Simulation summary

4H-silicon carbide, point defect Re_{Si}, 4H polytype, charge +1, spin 1, on the quasi-cubic site of Si, about C3v symmetry, nucleus: C with 4 Si at 1.87 to 1.89 Å, 4.38 Å from the atom with the most spin, mean of 6 alike by HSE06 -> smallest-magnitude principal component of the carbon-13 HFC tensor 0.87 MHz, A(¹³C) principal value (second largest in magnitude) 0.95 MHz, ¹³C hyperfine principal value A_zz (largest in magnitude) 2.03 MHz, core-polarization correction to the ¹³C Fermi-contact hyperfine coupling -0.18 MHz
cubic diamond (carbon), point defect Os_{C}, charge +1, spin 1/2, about D2d symmetry, nucleus: C with 3 C at 1.51 to 1.52 Å and 1 Os at 1.83 Å, 1.83 Å from the atom with the most spin, mean of 4 alike by HSE06 -> smallest-magnitude principal component of the carbon-13 HFC tensor -12.4 MHz, A(¹³C) principal value (second largest in magnitude) -16.0 MHz, ¹³C hyperfine principal value A_zz (largest in magnitude) -16.4 MHz, core-polarization correction to the ¹³C Fermi-contact hyperfine coupling 1.88 MHz